DFT (r2SCAN) predicts that an In atom (bonded to 6 O; 3.59 Å from the defect) at an O vacancy with one H 2.9 Å away (charge -1; as H on metal; the missing O was bonded to 2 In, 1 Ga and 1 Zn; the metals nearest to the vacant site are In at 1.4 Å, Ga at 1.7 Å, In at 2.5 Å, Zn at 2.5 Å and In at 3.6 Å) in amorphous mixed oxide of indium, gallium and zinc in the atomic proportions 3:1:1 (remark: such values missed their lab check, which had only other elements; a learned potential made the glass; metals trap two of the electrons, and in HSE06 such forms are almost never as stable as charge +1) has a C_Q (e²qQ/h) of ¹¹⁵In of 94 MHz and a η_Q of 0.83.
HSE06-D3(BJ)//r²SCAN+rVV10 predicts that the reaction O-SiH(NMe2)(OH)* + H2O → O-SiH(OH)2* + HNMe2 (co-reactant's ligand exchange; following O-H* + SiH(NMe2)3 → O-SiH(NMe2)2* + HNMe2 and then O-SiH(NMe2)2* + H2O → O-SiH(NMe2)(OH)* + HNMe2; the grafted Si is bonded to one O of the surface) on α-cristobalite SiO2(101) with 4.9 single silanols per nm² (1.63 nm² cell) (remark: r2SCAN+rVV10 missed its lab check on barriers; a higher saddle may lie on the way) has an energy barrier relative to the adsorbed reactants of 0.91 eV and a transition-state energy relative to the separated reactants of 0.04 eV.
LAK on r²SCAN geometries predicts that an O atom (bonded to 4 Zn; 2.91 Å from the defect) at interstitial H (charge +1; as a hydroxyl; nearest metals Zn at 2.5 Å, Zn at 2.6 Å, Zn at 2.6 Å, Zn at 2.7 Å and Zn at 2.7 Å) in non-crystalline Ga-Zn oxide of metal composition Ga:Zn = 1:5 (remark: such values missed their lab check; a learned potential made the glass; includes a lasting rearrangement of the glass) has a ¹⁷O quadrupolar coupling constant C_Q of -2.40 MHz.
DFT (r2SCAN) gives decohesion between adjacent (100) planes in hafnium carbide (HfC) in No. 225 (cleavage across an interplanar gap of 2.32 Å, exposing Hf and C atoms on each side) (remark: not checked against measurements) an ideal work of separation to form two surfaces relaxed with (1×1) periodicity of 3.73 J m-2, a rigid W_sep (both faces together, unrelaxed) of 3.93 J m-2, a critical cleavage stress σ_c for rigid separation of 30.4 GPa, a critical opening δ_c at peak cohesive stress of 0.45 Å and an unrelaxed cleavage energy per broken bond of 1.32 eV.
RPBE gives diplatinum silicide (Pt₂Si) in No. 139 (pure shear stress on the (010) plane in the [100] direction) (remark: not checked against measurements; the crystal gives way abruptly) an engineering shear strain at peak shear stress of 3.9 %.
optB88-vdW//rev-vdW-DF2 predicts that adsorbed N₂H₄ on Ru(101̄5) bearing 1.2 preadsorbed 2,3-dimethylbutadiene (dmbd) molecules per nm² (1.69 nm² cell, dmbd: 2,3-dimethylbutadiene) (remark: the same calculation in rev-vdW-DF2 missed its lab check on clean surfaces) has an adsorption energy (negative values indicate binding) of -1.84 eV.
all-electron r²SCAN ΔSCF on r²SCAN+rVV10 geometries predicts that a C atom (bonded to 2 H and 2 C) of gaseous cyclopentadiene (CpH) (isolated molecule) has a C 1s XPS peak shift in binding energy, referenced to C with 4 bonded H neighbours in CH₄ vapour of 0.09 eV.
ωB97M-V//r²SCAN+rVV10 gives PH₃ on hydroxylated SrO-terminated tetragonal SrTiO₃(001) with 3.3 μ2-OH (Sr–OH–Sr) and 3.3 lattice OH per nm² (molecular adsorption, coverage 0.83 nm⁻²) (remark: not checked against measurements; the real surface's reconstruction is left out; the surface is metastable, as it has a lower form) an E_ads (negative for stable adsorption) of -0.40 eV.
rev-vdW-DF2 gives the transition state for diffusion of N into the stepped Rh(211) surface (the most weakly bound atom of an adsorbed layer of 5.6 N atoms/nm² (4 per cell), with the others left on the surface, between its most stable site on the surface and that up to 2.15 Å deep) a maximum displacement d_max of any host atom in response to all N in the supercell of 0.53 Å and a substrate distortion energy E_dist per cell from all nitrogen atoms combined of 1.89 eV.
r²SCAN+rVV10 predicts that antipolar orthorhombic (Pbca) ZrO₂ doped with 3.12 cat.% Zn, charge-compensated by oxygen vacancies on 1.56% of the O sites (coherent with the (001) plane of the polar phase at 0% biaxial strain, in its own most stable orientation, one SQS supercell (Zr₃₁ZnO₆₃)) (remark: not checked against measurements) has a total energy difference with respect to the Pca2_1 ferroelectric film of -8.2 meV per formula unit.
DFT (r2SCAN) predicts that Cu substituting for Si in 4H-silicon carbide in No. 186 (4H polytype, charge -3, on the Si site with 4 C at 1.89 to 1.90 Å, atom: Si with 4 C at 1.80 to 1.91 Å, 3.0 Å from the defect) has a Si Bader charge q (ground state) of 2.77 e and a Δq_Bader(Si) relative to the pristine bulk of 0.01 e.
RPBE on r²SCAN+rVV10 geometries predicts that a polar Pca2_1 Hf₀.₅Zr₀.₅O₂(001) slab between two RuAl(110) electrodes held at the same potential (8 cation planes thick, ordered alloy, CsCl-type RuAl strained to the film, abrupt single-domain model, polarization referenced to cubic fluorite, 1/2 O added per outermost cation at the top interface, P pointing away from the top interface) (remark: not checked against measurements) has a top-contact Schottky barrier for electrons minus that of the stoichiometric contact of 0.02 eV.